{"compound": "TiIr3Al2", "space_group": "P4/mmm, #123", "method": "DFT (r2SCAN)", "remark": "metallic, and in good metals electrons carry most of the heat", "bulk over shear modulus": 2.03, "longitudinal sound speed [km/s]": 5.54, "transverse sound speed [km/s]": 3.03, "mean sound speed [km/s]": 3.37, "Debye temperature [K]": 417, "minimum lattice thermal conductivity [W/(m K)]": 1.1}